Computed values

r²SCAN run on Cs2KNiF6 [Fm-3m], Sr substituting for Cs, 1 in 8 finished: DOS within ~0.4 eV of E_F = 0.124 states/eV per atom, spin polarization P close to the Fermi level = -35.80 %, net μ_spin per cell = 7 Bohr magnetons, maximum site-projected spin moment = 2.018 Bohr magnetons
WC run on ilmenite-type ZnSiO3 [R-3], In substituting for Zn, 1 in 8 (remark: doubtful: it includes the strain energy of another functional's geometry) finished: substitution energy E_sub = 2.50 eV
HSE06 run on double perovskite Cl6Cs2NaTb, Br replacing Cl, 1 in 18 finished: calculated energy gap between occupied and unoccupied states = 5.962 eV, net μ_spin per cell = 18 Bohr magnetons, maximum site-projected spin moment = 5.886 Bohr magnetons
rMS-RPBEl run on (010) C5Ta3W2 surface [No. 71], 8.8 Å film (remark: doubtful: it includes the strain energy of another functional's geometry) finished: surface energy per unit area = 1.18 J/m2
rev-vdW-DF2 run on (10-10) HfPdSi surface [No. 189], 13.2 Å film (remark: doubtful: it includes the strain energy of another functional's geometry) finished: surface energy per unit area = 2.21 J/m2
SCAN+rVV10 run on baddeleyite-type hafnia, Cd replacing Hf, 25% Cd finished: calculated largest spacing between adjacent energy levels near the Fermi level = 3.404 eV, calculated energy gap between occupied and unoccupied states = 0.000 eV; vs experiment: undoped HfO2 (monoclinic, P21/c): band gap = 5.7 eV
r2SCAN+D3(BJ) run on MoS3SeW [No. 26], ultrathin sheet, 3 layers (remark: doubtful) finished: ionization potential (IP) = 5.81 eV
r2SCAN+rVV10 run on tetragonal PTO [No. 99], Cu replacing Ti, 1 in 8 finished: substitution energy E_sub = 10.02 eV
PET-OMat-S (machine-learned potential) run on C2N3V2W3 [No. 156], Sb replacing W (site 3 of 3), 1 in 12 finished: substitution energy E_sub = 5.70 eV
SevenNet-l3i5 (machine-learned potential) run on AlB2-type zirconium diboride, Au replacing Zr, 1 in 8 finished: substitution energy E_sub = 5.49 eV
HSE06 run on BeS2Zn [No. 122], Cu replacing Zn, 1 in 8 (remark: doubtful) finished: net μ_spin per cell = 1 Bohr magnetons
HISS run on (10-10) NiPt5 surface [No. 189], 16.3 Å film (remark: doubtful: the run may have ended in a false, metastable or unconverged electronic or spin state) finished: work function φ = 5.08 eV
PET-MAD-S 1.6 (machine-learned potential) run on Ge2La3Pd2 [No. 71] finished: mean atomic volume = 25.4 Å^3/atom
r2SCAN+SOC run on Zr4C2SbS [P-6m2], (11-20) surface, 8.5 Å film finished: work function φ = 3.60 eV
PET-OMat-S (machine-learned potential) run on GaN6Sc5 [No. 12], Zr replacing Sc (site 2 of 3), 1 in 15 finished: substitution energy E_sub = 0.03 eV
PBEsol run on (010) Au8CuGe2 surface [No. 12], 5.3 Å film finished: work function φ = 4.97 eV
r²SCAN run on VIrCuGa [F-43m], (110) surface, 6.3 Å film (remark: doubtful: the cells may be in different spin or electronic states, so their differences needn't come from the stated change) finished: work function φ = 4.78 eV
MS2 run on Al5As4InP2 [No. 6], neutral As vacancy (site 3 of 4), 24-atom cell, from the pure elements (remark: doubtful: it includes the strain energy of another functional's geometry) finished: E_form = 3.58 eV
HSE06 run on BeHfSi [P63/mmc], (11-20) surface, 5.5 Å film finished: calculated bandgap = 0.00 eV
BEEF-vdW run on In6Ni [No. 123] finished: DOS within ~0.4 eV of E_F = 0.492 states/eV per atom
HSE06 run on NiPd5 [No. 155], Ag replacing Pd (next to 3 Ni and 9 Pd), 1 in 20 finished: DOS within ~0.4 eV of E_F = 0.607 states/eV per atom, spin polarization P close to the Fermi level = -51.69 %, net μ_spin per cell = 9.938 Bohr magnetons, maximum site-projected spin moment = 1.575 Bohr magnetons
HSE06+D3 run on In2S5SeY2 [No. 8] finished: mean atomic volume = 26.1 Å^3/atom
LDA run on AtLaS [No. 166], neutral interstitial La, 24-atom cell, from the pure elements (remark: doubtful: it includes the strain energy of another functional's geometry) finished: E_form = 0.67 eV
r2SCAN+rVV10 run on TaWSSe3 [P3m1], neutral W vacancy (next to 6 Se), 36-atom cell finished: DOS within ~0.4 eV of E_F = 0.550 states/eV per atom